First-principles data

Q: What does DD-PBE0 on HSE06 geometries give for a vacancy–Na defect pair (VO–NaMg) in periclase (magnesium oxide) (charge 0, spin 1/2, about C4v symmetry, nucleus: O with 6 Mg at 2.09 to 2.11 Å, 6.33 Å from the atom with the most spin, mean of 4 alike)?
A: The ¹⁷O A_iso is -1.07 MHz, the A_dip(¹⁷O) (A∥ = A_iso + 2A_dip) is -0.12 MHz, the quadrupolar coupling constant χ of oxygen-17 is 0.09 MHz and the Voronoi spin population of the atom is 0.001 electrons.

Task: estimate the PBEsol on HSE06 geometries result for a Nb–N defect pair (NbHf–NO) in baddeleyite-type hafnia (charge +1, spin 1/2, on the O site with 3 Hf at a mean 2.08 Å, about C1 symmetry, nucleus: O with 1 Nb at 1.92 Å and 2 Hf at 2.15 to 2.23 Å, 2.65 Å from the atom with the most spin) (remark: this charge is never the stable one).
Answer: ¹⁷O A_iso -11.4 MHz, A_dip(¹⁷O) (A∥ = A_iso + 2A_dip) -13.4 MHz, quadrupolar coupling constant χ of oxygen-17 -1.33 MHz and Voronoi spin population of the atom 0.085 electrons

Q: What does PBEsol on HSE06 geometries give for a H–Mg defect pair (H(i)–Mg(Al)) in theta-aluminum oxide (charge +1, spin 1/2, on the Al site with 6 O at a mean 1.93 Å, about C1 symmetry, nucleus: O with 3 Al at 1.76 to 1.90 Å, 2.94 Å from the atom with the most spin) (remark: HSE06, which gave the structure, may spread the hole too far)?
A: The ¹⁷O A_iso is -5.46 MHz, the A_dip(¹⁷O) (A∥ = A_iso + 2A_dip) is -10.4 MHz, the quadrupolar coupling constant χ of oxygen-17 is 1.69 MHz and the Voronoi spin population of the atom is 0.066 electrons.

Q: What does HSE06 give for a vacancy–Ca defect pair (VO–CaZr) in m-zirconium dioxide (charge -1, spin 1/2, on the O site with 3 Zr at a mean 2.09 Å, about C1 symmetry, nucleus: O with 2 Zr at 1.99 to 2.03 Å and 1 Ca at 2.29 Å, 3.68 Å from the atom with the most spin)?
A: The ¹⁷O A_iso is -6.49 MHz, the A_dip(¹⁷O) (A∥ = A_iso + 2A_dip) is -1.55 MHz, the quadrupolar coupling constant χ of oxygen-17 is 1.41 MHz, the EFG asymmetry (Vxx − Vyy)/Vzz is 0.12, the Voronoi spin population of the atom is 0.022 electrons and the local s-channel spin population (PAW-sphere projection) is 0.001 electrons.